Computed values

crystal	space group	case	method	remark	result
Mg$_4$VN$_4$	P$\bar{4}$3m	-2.4% biaxial strain in the (110) plane	DFT-HSE06	-	net spin moment 0.11 μB/atom
β-Fe$_2$PO$_5$	-	+1% uniaxial strain along [110]	DFT-PBEsol	-	net spin moment 0.00 μB/atom
Mn$_3$CuAu$_2$Sn$_2$	Amm2	-	vdW-DF-C09	-	net spin moment 1.18 μB/atom
YSi2TaO8	I-4m2	+4.5% shear strain between [001] and [110]	HSE06@PBE	-	calculated minimum direct band gap 5.700 eV
In$_2$GaP$_3$	P3m1	-	SCAN	doubtful: it includes the strain energy of another functional's geometry	formation energy from the elements -0.35 eV per atom
MnFeCoNi$_5$	Pmm2	-	DFT-PBEsol	-	near-Fermi-level density of states (DOS, window half-width ≈ 0.2 eV) 0.822 states/eV per atom; DOS spin polarization near E$_F$ -15.63 %; largest single-site spin moment (m$_{max}$) 3.084 μ_B
GeSi$_4$	R3m	-0.75% uniaxial strain along [11-20]	Tersoff (force field)	-	energy difference ΔE with respect to the unstrained lattice 0.505 meV per atom; uniaxial stress (+ tensile, − compressive) -1.053 GPa
InAuSb$_2$	P3m1	-	r2SCAN+D3(BJ)	-	calculated bandgap energy 0.00 eV
MgCoO$_2$	Cm	+1% biaxial strain in the (100) plane, other dimensions held	DFT-PBE	-	net spin moment 0.00 μB/atom
CaInAs	P6$_3$/mmc	-	DFT-PBE	-	K$_0$ 39 GPa
Cs$_2$Rb$_4$Fe$_2$O$_5$	C2/m	-	DFT-r2SCAN	-	largest single-site spin moment (m$_{max}$) 3.470 μ_B
magnesium germanium nitride	R3m	-	DFT-PBEsol	-	volume 12.0 Å^3/atom
MoSeTe	P$\bar{6}$m2	+2.25% biaxial strain in the (0001) plane, other dimensions held	rev-vdW-DF2	-	calculated minimum direct band gap 0.867 eV
Ta$_2$Nb$_2$TiC$_5$	Cm	-1.2% biaxial strain in the (010) plane	DFT-PBE	-	calculated bandgap energy 0.00 eV
CuAl	P$\bar{6}$m2	-	EAM (force field)	doubtful: it relaxed to a cell whose proportions differ from the given one's by over 8%; without LO-TO splitting	highest optical phonon frequency at Γ 285 cm^-1
Ga3P2As	I-4m2	-	DFT-PBEsol	-	stiffness matrix element C33 125.5 GPa; stiffness matrix element C44 62.85 GPa; Poisson's ratio (Voigt–Reuss–Hill average) 0.242; calculated Vickers hardness (empirical relation) 7.495 GPa; polycrystalline longitudinal elastic wave velocity v$_l$ 5.643 km s⁻¹; transverse acoustic velocity v$_T$ in polycrystalline form 3.292 km s⁻¹
CdZnCl4	-	sheet	rSCAN	-	CBM depth below vacuum 3.45 eV
ScV$_3$As$_5$	P$\bar{6}$2m	at 2 GPa	DFT-PBEsol	-	lattice constant a 7.889 Å; lattice parameter c 3.695 Å; density 4.773 g/cc; average nearest-neighbor distance 2.361 Å; minimum first-shell distance around Sc 2.646 Å; d$_{max}$ from Sc to its first coordination shell 2.646 Å
titanium monosilicide	Cmmm	+3% biaxial strain in the (001) plane	PET-OMat-S (machine-learned potential)	without LO-TO splitting	highest optical phonon frequency at Γ 361 cm^-1
AsTeCl	-	nanosheet	DFT-r2SCAN	-	CBM depth below vacuum 3.89 eV
cupric fluoride	-	nanosheet, +1.2% biaxial strain in its plane	PET-OMat-S (machine-learned potential)	-	energy difference ΔE with respect to the unstrained lattice 1.049 meV per atom; avg. in-plane σ$_{2D}$ (tension > 0) 0.436 N/m
Li6Hf2O7	C2/c	+2.4% uniaxial strain along [100], other dimensions held	DFT-PBE	-	calculated minimum direct band gap 4.366 eV
LiLaBi$_2$	P4/nmm	+1.5% uniaxial strain along [110]	DFT-PBE	-	calculated bandgap energy 0.00 eV
ScBP$_2$	P3m1	on the lattice of AlBP2	PBE+D3(BJ)	-	calculated bandgap energy 0.00 eV